Calculated properties

[r2SCAN] additional H atom in a-Ta75Si25, ground-state site, average across supercells (remark: a learned potential made the glass): distance from H to the nearest host atom = 1.97 Å, coordination number of H = 4